Calculated properties

We ran DFT (r2SCAN) on MgHf3Co4Sb4 (P-43m) (remark: the magnetic order is undecided) and found that its largest atomic moment is 0.35 μB, its magnetisation is 0.08 T, its size of the spin polarisation at Fermi level is 57 % and its lead of parallel spins over the best other order is 6 meV per magnetic atom. We ran DFT (r2SCAN) on ZnNiSe2 (Pmm2) and found that its largest atomic moment is 1.31 μB, its magnetisation is 0.00 T and its lead of parallel spins over the best other order is -72 meV per magnetic atom. When MnIrSn (Cmcm) is calculated with DFT (r2SCAN), the largest atomic moment is 3.97 μB, the magnetisation is 0.00 T, the size of the spin polarisation at Fermi level is 0.00 % and the lead of parallel spins over the best other order is -65 meV per magnetic atom. We ran r2SCAN+U on CaMnAlF7 (P2/m) and found that its largest atomic moment is 4.22 μB, its magnetisation is 0.00 T and its lead of parallel spins over the best other order is -1 meV per magnetic atom.